Simulation summary

| Compound | Symmetry | System | Method | Valence band maximum below the vacuum level [eV] |
|---|---|---|---|---|
| Ca2NH | Fd-3m | (110) surface, 8.8 Å film | DFT-PBEsol | 2.37 |